| crystal | space group | system | theory | remark | result |
|---|---|---|---|---|---|
| Pd2Au8Ag | C2/m | (110) surface, 7.8 Å film | rev-vdW-DF2 | doubtful: it includes the strain energy of another functional's geometry | surface energy 1.43 J/m² |
| Ag₅Al | - | slab model of the (112̄0) surface, film thickness ~9 Å, {110}-oriented with respect to the parent cubic axes, Pd in place of the outermost Ag | HISS | - | work function 4.68 eV |
| InAl₂Sb₃ | Imm2, orthorhombic | (010) facet, 6.7 Å thick film | GGA-PBEsol | - | surface energy 0.63 J/m² |
| Ca₂Sn₃O₈ | C2/m, monoclinic | point defect Ta_Sn (site 1 of 2), 1 of 6 replaced | r2SCAN+rVV10 | doubtful: it includes the strain energy of another functional's geometry | substitution energy -2.33 eV |
| Ti₃MoC₄ | R3̄m, rhombohedral | - | HSEsol | - | calculated band gap 0.00 eV |
| cooperite (platinum(II) sulfide) | - | point defect Be_Pt, 1 of 16 replaced | GGA-PBEsol | - | substitution energy -0.10 eV |
| LiFeSi₂O₆ | C2/c, monoclinic | (110) facet, 12.6 Å thick film | GGA-PBEsol | not the ground state | largest spin moment on one atom 3.822 μB |
| Ca₃PdCu | P2₁/m, monoclinic | (010) facet, 6.3 Å thick film | GAM | doubtful: it includes the strain energy of another functional's geometry | surface energy 0.77 J/m² |
| BaPbTi₂O₆ | Amm2, orthorhombic | - | PBEsol+U | - | calculated widest gap near the Fermi level 2.200 eV; calculated gap between filled and empty levels 2.200 eV |
| MgHg₃S₃Se | R3m, rhombohedral | (112̄0) facet, 6.3 Å thick film | r²SCAN | - | calculated smallest direct gap 1.495 eV |
| CoNi₂Ga₆ | P3̄m1, trigonal | (101̄0) facet, 6.9 Å thick film | HSE06 | doubtful: it includes the strain energy of another functional's geometry | surface energy 1.45 J/m² |
| Ti₃Zn₂N | P4₁32, cubic | (001) facet, 10.1 Å thick film | HSE06 | - | work function 3.70 eV |
| La₈Ir₃RhAu₃ | R3̄m, rhombohedral | neutral point defect V_Ir, 30 atoms/cell | r²SCAN | - | mean outward shift of the defect site's first shell of neighbours 0.109 Å; largest shift of a host atom 0.114 Å |
| A15 Mo₃Sn | - | point defect Au_Mo, 1 of 24 replaced | HSE06 | - | density of states within about 0.4 eV of the Fermi level 0.464 states/eV per atom |
| Cd2Zn3Se5 | I-4m2 | (100) surface, 4.1 Å film | HSE06 | - | mean distance to the nearest neighbour 2.441 Å; distance between the film's outermost nuclei 2.651 Å; shortest distance between two atoms 2.378 Å |
| copper(I) tetracyanoborate (CuBC₄N₄) | P4̄3m, cubic | point defect Pb_Cu, 1 of 4 replaced | GGA-PBEsol | - | net spin moment of the cell 1 μB; largest spin moment on one atom 0.158 μB |